Simulation summary

According to r2SCAN+rVV10//rev-vdW-DF2, the cleavage of surface-bound HI into adsorbed H and I atoms on the Al-terminated (110) facet of γ-TiAl (remark: the same calculation in rev-vdW-DF2 missed its lab check; the path may rise further; only an estimate, as no saddle converged; the slab's lower magnetic state isn't used) has a transition-state energy relative to the adsorbed reactant of 0.05 eV and an apparent activation energy relative to the gas-phase reactant of -0.23 eV.
According to rev-vdW-DF2, the reaction EtCpH* → (EtCp)* + H* on Ir(111) (EtCpH: 1-ethylcyclopentadiene) (remark: this method missed its lab check) has a transition-state energy relative to the adsorbed reactant of 0.65 eV and an apparent activation energy relative to the gas-phase reactant of -1.91 eV.
At the r2SCAN+rVV10//rev-vdW-DF2 level, SiH₃SiH₂(a) → SiH₃(a) + SiH₂(a) at the Si-terminated TaSi₂(101̄2) surface (remark: the same calculation in rev-vdW-DF2 missed its lab check; only an estimate, as no saddle converged) shows a transition-state energy relative to the adsorbed reactant of 0.17 eV.
According to optB88-vdW//rev-vdW-DF2, the decomposition of surface-bound BF₂ to surface-bound BF and fluorine adatom on Ru(0001) (remark: the same calculation in rev-vdW-DF2 missed its lab check) has a transition-state energy relative to the adsorbed reactant of 0.73 eV.
According to rev-vdW-DF2, the reaction CF3C(O)2CHC(CF3)O* → hfac* + O* on Rh(211) (hfac: hexafluoroacetylacetonate) (remark: this method missed its lab check) has a transition-state energy relative to the adsorbed reactant of 0.41 eV.
According to r2SCAN+rVV10//rev-vdW-DF2, the reaction Si2H6* → 2 SiH3* on Sc/Si-terminated ScSi(010) (axes c < a < b) (remark: the same calculation in rev-vdW-DF2 missed its lab check; the barrier may be too low, as DFT didn't follow the whole path; an earlier saddle may be higher; the saddle is mainly another motion than the bond's breaking) has a transition-state energy relative to the adsorbed reactant of 0.62 eV and an apparent activation energy relative to the gas-phase reactant of -1.30 eV.
According to RPBE//rev-vdW-DF2, Ni(CO)₄* dissociation to Ni(CO)₃* and CO* on Al–Ni-terminated NiAl(110) with an adlayer of 12.8 Al atoms nm⁻² (simulation cell of 0.94 nm² in the surface plane) (remark: the surface itself rearranges; an adsorbed state may be short-lived; the saddle has no imaginary mode on a rigid slab; the reactant is unbound in this method, so this means little) has a transition-state energy relative to the adsorbed reactant of 1.06 eV.
At the rev-vdW-DF2 level, the elementary step *Al(N(CH₃)₂)Cl₂ → *Al(N(CH₃)₂)Cl + *Cl on IrAl(110) (Al/Ir-terminated) (remark: this method missed its lab check) shows a transition-state energy relative to the adsorbed reactant of 0.29 eV and an apparent activation energy relative to the gas-phase reactant of -2.27 eV.
According to rev-vdW-DF2, COOH* dissociation to CO* and OH* on the silicon-terminated (021) surface of C49-phase TiSi₂ (a < c < b setting) (remark: this method missed its lab check) has a transition-state energy relative to the adsorbed reactant of 0.86 eV.
At the RPBE//rev-vdW-DF2 level, CH₃CHNCH₃_ad → CH₃CNCH₃_ad + H_ad on IrSi (011) (Si-terminated, axes b < a < c) shows a transition-state energy relative to the adsorbed reactant of 0.53 eV and an apparent activation energy relative to the gas-phase reactant of -0.19 eV.
At the RPBE//rev-vdW-DF2 level, H–Si bond scission of SiH* to H* + Si* over Mo(321) shows a transition-state energy relative to the adsorbed reactant of 0.03 eV.
At the RPBE//rev-vdW-DF2 level, SiCH₃* -> CH₃* + Si* on NiSi₂(111) with Si termination shows a transition-state energy relative to the adsorbed reactant of 1.10 eV.
At the rev-vdW-DF2 level, the decomposition of surface-bound CH₃N(CH)CH₂ to surface-bound CH₃N(CH)CH and hydrogen adatom on Ni(111) (remark: this method missed its lab check) shows a transition-state energy relative to the adsorbed reactant of 0.50 eV.
According to rev-vdW-DF2, the elementary step C₂H₅* + * → CH₃CH* + H* on Al₃Ti(110) with Al termination (remark: this method missed its lab check) has a transition-state energy relative to the adsorbed reactant of 1.03 eV.
According to optB88-vdW//rev-vdW-DF2, SiClN(C(CH₃)(NCH(CH₃)₂))(CH(CH₃)₂)* → SiN(C(CH₃)(NCH(CH₃)₂))(CH(CH₃)₂)* + Cl* on the Ni-terminated δ-Ni₂Si(100) surface (axes b < a < c) (remark: the same calculation in rev-vdW-DF2 missed its lab check) has a transition-state energy relative to the adsorbed reactant of 0.37 eV.
According to RPBE//rev-vdW-DF2, SiI₃CH₃* dissociation to CH₃* + SiI₃* on Si-terminated WSi₂(112) (tetragonal phase) (remark: only an estimate, as no saddle converged; the reactant is unbound in this method, so this means little) has a transition-state energy relative to the adsorbed reactant of 1.46 eV.